According to r²SCAN, O-doped AlSb (F-43m, 5.4×10²⁰ cm⁻³, 3.12% of Sb sites substituted) (neutral-dopant supercell, cell held at the pristine r2SCAN+rVV10 lattice, point symmetry 3m at the site, spin-orbit coupling omitted) (remark: not checked against measurements) has a magnetic moment per dopant atom of 0.99 Bohr magnetons, a local magnetization on O of 0.04 Bohr magnetons and a moment carried by the atoms neighbouring oxygen of 0.16 Bohr magnetons. At the r2SCAN+rVV10 level, the band of the antisymmetric deformation of CH3 bonded to Si (6 modes per cell) at the reacting site before the step O-SiMe3* + MoO2Cl2 → O-MoO2Cl* + SiMe3Cl (earlier: SiMe3(NMe2) binds at O-H and loses NMe2 as HNMe2) on α-cristobalite SiO2(101) with 4.9 single silanols per nm² (1.6 nm² cell) (remark: not checked against measurements) shows an infrared intensity per cell for polarization perpendicular to the surface of 9.4 km/mol. According to r2SCAN+rVV10, the reaction HCl(g) → HCl(surface, split or whole) on rearranged form of bare monoclinic ZrO2(001), after adsorbing 8.4 HCl per nm² (1.07 nm² cell) (remark: not checked against measurements; a rebuilt layer, which a real surface needn't reach) has a mean energy of reaction for building up this coverage from zero of -1.48 eV and a mean energy of reaction for raising the coverage from 5.6 per nm² to this value of -0.92 eV. At the HSE level, N_As–Ga_As in zinc-blende gallium(III) arsenide (net charge 0, S = 1 spin state, roughly Cs-symmetric) (remark: the ground state is unsure) shows a sum of As atomic spin populations of 0.67 electrons, a sum of Ga atomic spin populations of 1.33 electrons and a sum of N atomic spin populations of 0.00 electrons. According to r2SCAN on r2SCAN+rVV10 geometries, intact adsorbed HfCl4 on NH/TiN(111) (1 ML, bulk-continuation N sites) (areal coverage of 1.08 per square nanometer) (remark: an idealized termination) has a surface work function in the presence of the adsorbate of 5.77 eV. According to transition-state theory on rev-vdW-DF2//r2SCAN+rVV10, the reaction C2H5* + H* → C2H6(g) (recombinative desorption) at two bonded surface atoms (In-C2H5 and N-H) on InN (11-20) surface, otherwise clean (1.40 nm² surface cell) (remark: r2SCAN+rVV10 missed its lab check on barriers) has a log10 of the rate coefficient for crossing the barrier, in s⁻¹, at 400 °C of 0.3, a log10 of the rate coefficient for crossing the barrier, in s⁻¹, at 550 °C of 2.6 and a log10 of the rate coefficient for crossing the barrier, in s⁻¹, at 700 °C of 4.1. According to r2SCAN+rVV10 on r2SCAN geometries, the recoil ejection of Hf from the surface of rearranged form of bare monoclinic HfO2(001), then modified (added HCl: 0.9 per nm²) (kick along the outward normal to the Hf atom, which has 5 Hf-O and 1 Hf-Cl bonds to the surface and lies 1.97 Å below the highest atom, 1.06 nm² cell at 0 K) (remark: not checked against measurements) has an energy required to fully detach neutral Hf without re-optimisation of any atomic positions of 24.56 eV. According to DD-PBE0 on HSE06 geometries, Fe_Ga–Al_Ga in beta-gallia (C2/m) (charge +1, spin 2, on the Ga site with 6 O at a mean 2.00 Å and the Ga site with 6 O at a mean 2.00 Å, about C1 symmetry, nucleus: O with 1 Fe at 1.89 Å and 3 Ga at 1.91 to 2.18 Å, 1.89 Å from the atom with the most spin) (remark: the ground state is unsure) has a ¹⁷O hyperfine coupling (A_xx + A_yy + A_zz)/3 of -3.84 MHz, an electron–nuclear dipolar coupling constant T for ¹⁷O (A∥ = A_iso + 2T) of 3.75 MHz, an e²qQ/h for ¹⁷O of -4.47 MHz and a Voronoi atomic spin population ρ of -0.053 electrons. At the transition-state theory on r2SCAN+rVV10 with RPBE's prefactor level, an adsorbed Ni monomer at a type-B step (triangular microfacet) on Co(0001) (remark: this method missed its lab check on barriers) shows an interlayer mass-transport rate per path, hopping mechanism, downward, at 25 °C of 17 s⁻¹, an interlayer mass-transport rate per path, hopping mechanism, downward, at 100 °C of 2900 s⁻¹, an interlayer mass-transport rate per path, hopping mechanism, downward, at 250 °C of 1e+06 s⁻¹ and an interlayer mass-transport rate per path, hopping mechanism, downward, at 400 °C of 2.7e+07 s⁻¹. According to HSE, V_Si–P_Si in 3C-carborundum (3C polytype, charge 0, spin 3/2, about Cs symmetry, nucleus: Si with 4 C at 1.84 to 1.90 Å, 3.72 Å from the atom with the most spin, mean of 2 alike) (remark: the isotropic part lacks core polarization) has a ²⁹Si principal hyperfine coupling constant (smallest in magnitude) of 9.25 MHz, a ²⁹Si principal hyperfine coupling constant (intermediate in magnitude) of 9.55 MHz and a ²⁹Si principal hyperfine coupling constant of largest magnitude of 9.91 MHz. According to RPBE//r2SCAN+rVV10, the etch step (*Si)2(*SiH)Si• + Br2(g) → (*Si)2(*SiH)SiBr + Br(g) (the dangling bond taking Br from Br2) on Si(100)-(2×1):H with one H per dimer atom (1.18 nm² surface cell) (remark: not checked against measurements) has a desorption energy E_des of the volatile product of 0.24 eV. At the PBEsol ΔSCF on r2SCAN+rVV10 geometries level, a surface Ru atom (bonded to 9 Ru, and to O of the adsorbate; 0.1 Å above the adsorbate-free surface's top heavy atom; one of 3 alike) beside intact adsorbed Ti(OiPr)4 on clean Ru(0001) (areal coverage of 0.63 per square nanometer) (remark: its lab check passed, but had no case like this) shows a Ru 3d5/2 core-level binding energy (CLBE, Fermi-level reference, aligned to one measured peak) of 279.85 eV and a Ru 3d5/2 binding energy shift relative to the substrate peak of -0.14 eV.